Simulation summary

formula & symmetry & system & functional & remark & result \\
\hline
Ru3Nb2La & P4/mmm & under biaxial strain of +1.6% in the (100) plane & GGA-PBEsol & - & N(E) within ~0.2 eV of EF 0.700 states/eV per atom; E_strain 9.443 meV/atom; average in-plane normal stress (+ tensile, − compressive) 5.243 GPa \\
Ir5Al3 & Cmmm & on the lattice of Pt5Al3 & v2-sregTM & - & N(E) within ~0.2 eV of EF 0.815 states/eV per atom \\
CuRh2Hf3 & P4/mmm & cell parameters taken from Hf3Co2Cu & GGA-PBEsol & - & N(E) within ~0.2 eV of EF 0.769 states/eV per atom \\
RuTa5 & C2/m & -3% uniaxial deformation along [010] & GGA-PBEsol & - & N(E) within ~0.2 eV of EF 0.704 states/eV per atom; E_strain 10.68 meV/atom; σ (uniaxial, tension positive) -6.839 GPa \\
PtTa & P4/nmm & - & r2SCAN meta-GGA & - & N(E) within ~0.2 eV of EF 0.426 states/eV per atom; ⟨vF⟩ 6.003 10⁵ m/s; isotropically averaged Drude plasma energy 5.235 eV; in-plane Drude plasma frequency 5.726 eV; bare c-axis plasma frequency ωp,c 4.081 eV; bulk resistivity × MFP, directional mean 12.27 10⁻¹⁶ Ω m² \\
Co2MnGd2 & Immm & - & MS-B86bl & - & N(E) within ~0.2 eV of EF 0.926 states/eV per atom; electron spin polarization in an energy window around EF 52.60 %; highest spin moment of any atom 7.107 μB \\
Pb2Ge2PAs3 & C2 & - & BLYP & - & N(E) within ~0.2 eV of EF 0.102 states/eV per atom \\
GeSi3C3Sn & Amm2 & - & BEEF-vdW & - & N(E) within ~0.2 eV of EF 0.103 states/eV per atom \\
Ta3Ti2CN4 & P-6m2 & on the lattice of Ta3V2CN4 & HSE06 hybrid DFT & - & N(E) within ~0.2 eV of EF 0.202 states/eV per atom; electron spin polarization in an energy window around EF 52.66 %; highest spin moment of any atom 0.426 μB \\
AgSeF6 & Fm-3m & on the lattice of AgTeF6 & HSE06 hybrid DFT & - & N(E) within ~0.2 eV of EF 0.262 states/eV per atom \\
IrNbMoTi & F-43m & - & HSE06 hybrid DFT & - & N(E) within ~0.2 eV of EF 0.367 states/eV per atom; ⟨vF⟩ 2.894 10⁵ m/s \\
ZnAuNi2 & Cmmm & - & vdW-DF3-opt2 & doubtful: the average over energy may be far from the value at the Fermi level itself, and can even change the other way & N(E) within ~0.2 eV of EF 0.652 states/eV per atom \\
ZrTi2C & P6_3/mmc & - & OFR2 & - & N(E) within ~0.2 eV of EF 0.674 states/eV per atom \\
MnGa & P213 & at 10 GPa & HSE06 hybrid DFT & - & N(E) within ~0.2 eV of EF 0.516 states/eV per atom; electron spin polarization in an energy window around EF -60.68 %; highest spin moment of any atom 3.721 μB \\
V2ZrS2Se4 & C2 & - & rev-vdW-DF2 & - & N(E) within ~0.2 eV of EF 0.532 states/eV per atom; electron spin polarization in an energy window around EF 75.87 %; highest spin moment of any atom 1.150 μB \\
Fe2Pt5Ni & I4/mmm & under biaxial strain of -3.6% in the (001) plane & DFT-LDA & - & N(E) within ~0.2 eV of EF 1.228 states/eV per atom; electron spin polarization in an energy window around EF -56.97 %; highest spin moment of any atom 2.964 μB \\
CuAuBa2 & P4/mmm & - & MS1 & - & N(E) within ~0.2 eV of EF 0.875 states/eV per atom \\
Ba2InAl3 & Cm & - & r2SCAN meta-GGA & - & N(E) within ~0.2 eV of EF 0.118 states/eV per atom \\
Ag3Zr2 & P4/nmm & under biaxial strain of -1% in the (100) plane & mBEEF & - & N(E) within ~0.2 eV of EF 0.578 states/eV per atom \\
Au3V2Nb & P4/mmm & - & r2SCAN meta-GGA & doubtful: the average over energy may be far from the value at the Fermi level itself, and can even change the other way & N(E) within ~0.2 eV of EF 1.002 states/eV per atom \\
AlMo2 & Cmcm & - & r2SCAN meta-GGA & - & N(E) within ~0.2 eV of EF 0.526 states/eV per atom; isotropically averaged Drude plasma energy 5.282 eV; bulk resistivity × MFP, directional mean 10.97 10⁻¹⁶ Ω m² \\
AgAlTi2 & P4/mmm & - & AM05 & - & N(E) within ~0.2 eV of EF 1.201 states/eV per atom; ⟨vF⟩ 3.006 10⁵ m/s \\
InBPAs & Pmm2 & - & WC & - & N(E) within ~0.2 eV of EF 0.067 states/eV per atom \\
AuSrSb & P-6m2 & +1.6% uniaxial deformation along [11-20] & r2SCAN meta-GGA & - & N(E) within ~0.2 eV of EF 0.106 states/eV per atom; E_strain 2.203 meV/atom; σ (uniaxial, tension positive) 1.593 GPa \\